First-principles data

- LiBiSe3 (R-3c), using the LiNbSe3 cell parameters: DFT-PBEsol calculated band gap Eg 0.0 eV
- zinc silicon nitride (P3m1), +3.6% biaxial strain in (0001), no Poisson relaxation: PBE0@PBE calculated band gap Eg 2.5 eV